First-principles data

Ga5N6Sc (P-4m2), on the lattice of ScAl5N6; SCAN; calculated electronic band gap 2.50 eV
α-GeTe (R3m), -0.5% biaxial strain in the (0001) plane; GLLB-SC; calculated electronic band gap 0.82 eV [lab value: unstrained GeTe (R3m): optical gap 0.5 eV]
bcc Ru; DFT-PBEsol; calculated electronic band gap 0.00 eV [lab value: Ru (hexagonal, P63/mmc): band gap 0 eV (a metal, no gap)]
Cr2Ni3P3Pd (Amm2); DFT-r2SCAN; calculated electronic band gap 0.00 eV
MgNY3 (Pm-3m), +1.5% biaxial strain in the (001) plane; DFT-r2SCAN; calculated electronic band gap 0.00 eV
C3Ga4 (R-3m); DFT-HSE06; calculated electronic band gap 1.10 eV
Li2CuVS3Se (Cm); r2SCAN+SOC; calculated electronic band gap 1.37 eV
Li2ZnBr3Cl (Cm); DFT-HSE06; calculated electronic band gap 5.10 eV